First-principles data

Formula, Symmetry, System, Theory, Remark, Result, experiment
NiZrP₂ (nickel zirconium phosphide), "P4/nmm, no. 129", "(100) slab, 7.2 Å thick film", DFT-PBE, -, workfunction 4.54 eV, -
Y-Ag-Pb compound YAgPb, "P6̄2m, no. 189", "(101̄0) slab, 6.5 Å thick film", PET-OMat-S (machine-learned potential), -, surface energy σ 1.02 J m⁻², -
theta-Al₂O₃(100) surface, -, 5.8 Å thick film, PET-OMat-S (machine-learned potential), -, surface energy σ 0.57 J m⁻², Al2O3 (phase not stated): mean surface energy = 0.905 J/m² (polycrystal)
Cs₂PdCl₆ (cesium palladium chloride), "Fm3̄m, no. 225", -, GW (G0W0 from PBEsol), -, calculated band gap 3.64 eV, -
Cd3SeS2, Cmc21, "(110) surface, 18.8 Å film", HSE06@PBE, -, calculated band gap 2.14 eV, -
ordered W₀.₅Mo₀.₅N, "P6₃/mmc, no. 194", "Ta replacing Mo, site fraction 1/8", DFT-PBE, -, energy of substitution -1.22 eV, -
GeBiSbTe₄, "R3m, no. 160", "free-standing 2D crystal, layer count 1", DFT (LDA), doubtful, IP 4.56 eV, -
RbKS₃ (rubidium potassium sulfide), "Cmc2₁, no. 36", -, optB88-vdW, -, E_f -1.16 eV atom⁻¹, -
wurtzite-derived ZnSiN₂(100) surface, -, 7.9 Å thick film, HSE06@PBE, -, calculated band gap 3.45 eV, -
ordered Hf₀.₇₅Zr₀.₂₅Se₂, "P3̄m1, no. 164", "neutral Hf monovacancy (site 2 of 2), 36-atom simulation cell", DFT-PBE, "doubtful: the moment doesn't fit the electron count, so bands are partly filled on this k-mesh", net magnetic moment of the simulation cell (spin only) 2.124 μB; highest spin moment of any atom 0.363 μB, -
marcasite FeTe₂, -, -, AM05, -, electronic DOS in a window of about ±0.2 eV centered on the Fermi energy 0.147 states/eV per atom, -
FeCoTe₂ (iron cobalt telluride), "P4̄m2, no. 115", -, DFT (LDA), -, minimum optical phonon frequency ω_min at the Γ point (imaginary modes negative) 83.92 cm-1, -
BiSb3Se2Te2S2, -, sheet, DFT-PBEsol, -, EA 4.60 eV, -
Ti-Ni-Cu compound TiNiCu, "I4mm, no. 107", "neutral Cu monovacancy, 27-atom simulation cell", DFT-PBE, -, electronic DOS in a window of about ±0.4 eV centered on the Fermi energy 0.564 states/eV per atom, -
ordered Ge₀.₂₅Si₀.₇₅(112̄0) surface, "P3m1, no. 156", "hydrogen-terminated film, 7.7 Å thick", MACE-MPA-0 (machine-learned potential), -, surface energy γ relative to the bulk crystal and gas-phase H₂ 0.086 J m⁻², -
Ti-W compound TiW, "P2₁/m, no. 11", -, DFT (r2SCAN), -, electronic DOS in a window of about ±0.2 eV centered on the Fermi energy 1.094 states/eV per atom; average band velocity magnitude at E_F 3.469 10⁵ m/s, -
In2AsP, P-4m2, -, PBE+D3(BJ), -, cell volume per atom 27.0 Å3/atom, -
ordered Sn₀.₃₇₅Si₀.₁₂₅Ge₀.₅, "P3m1, no. 156", "Sb replacing Si, site fraction 1/4", DFT-PBE, doubtful, net magnetic moment of the simulation cell (spin only) 0.002 μB; highest spin moment of any atom 0.000 μB, -
TiCrSe₂ (titanium chromium selenide), "P3̄m1, no. 164", "(112̄0) slab, 7.1 Å thick film", DFT-PBE, doubtful: it includes the strain energy of another functional's geometry, surface energy σ 0.46 J m⁻², -
Ta₂NbGe₆ (tantalum niobium germanide), "C222, no. 21", -, DFT-PBEsol, -, electronic DOS in a window of about ±0.2 eV centered on the Fermi energy 0.394 states/eV per atom, -
Ti₃C₂Ge, "P6₃/mmc, no. 194", -, DFT (r2SCAN), -, length of lattice vector a 3.090 Å; lattice constant c 17.80 Å, "a = 3.07, c = 17.76 Å"
V₃B₂ (vanadium boride), "P4/mbm, no. 127", "(100) slab, 8.6 Å thick film", DFT (r2SCAN), -, calculated band gap 0.00 eV, "bulk V3B2 (P4/mbm): band gap = 0 eV (metallic, no gap)"
rock-salt AlN(001) surface, -, 4.0 Å thick film, DFT-PBE, -, IP 4.94 eV, "AlN (P63mc): ionisation energy = 9.5 eV (air-exposed epitaxial film, unchanged after sputter and anneal, synchrotron ARUPS)"
ordered WGe₀.₇₅Si₁.₂₅, "Amm2, no. 38", "neutral W monovacancy (next to 6 Ge and 4 Si), 24-atom simulation cell", r²SCAN+SOC, -, electronic DOS in a window of about ±0.4 eV centered on the Fermi energy 0.206 states/eV per atom, -
Pd-Co compound PdCo₃, "P6̄m2, no. 187", -, DFT-PBE, -, electronic DOS in a window of about ±0.4 eV centered on the Fermi energy 0.976 states/eV per atom; spin polarization around the Fermi energy -62.23 %; highest spin moment of any atom 1.740 μB, -
InGaAlN₃ (indium gallium aluminum nitride), "Cm, no. 8", -, DFT-PBE, -, length of lattice vector a 17.14 Å; lattice parameter b 3.291 Å; lattice constant c 5.747 Å, -
LiFe₆Ge₄ (lithium iron germanide), "R3̄m, no. 166", -, PW91, -, electronic DOS in a window of about ±0.4 eV centered on the Fermi energy 0.785 states/eV per atom; spin polarization around the Fermi energy -52.46 %; highest spin moment of any atom 1.566 μB, -
Cu₃TeS₃Cl, "R3m, no. 160", -, DFT-PBEsol, -, calculated widest band gap in the vicinity of the Fermi level 0.751 eV; calculated energy separation between the highest filled and lowest empty states 0.751 eV, -
cinnabar (HgS), -, "Sb replacing S, site fraction 1/12", DFT-PBEsol, doubtful, net magnetic moment of the simulation cell (spin only) 0.107 μB; highest spin moment of any atom 0.022 μB, -
Fe-Ni compound Fe₂Ni, "P3̄m1, no. 164", -, DFT-PBEsol, -, electronic DOS in a window of about ±0.4 eV centered on the Fermi energy 1.303 states/eV per atom; spin polarization around the Fermi energy -35.89 %; highest spin moment of any atom 2.368 μB, -
ordered WSe₁.₅S₀.₅, "Cm, no. 8", -, HSE06@PBE, -, calculated band gap 1.45 eV, -
SrTiO₃ (strontium titanium oxide), "P4/mmm, no. 123", "Ta replacing Ti, (001)-oriented, in-plane biaxial strain of -0.75%, 1 of 8 sites doped", rSCAN, doubtful: it includes the strain energy of another functional's geometry, energy of substitution 0.88 eV, -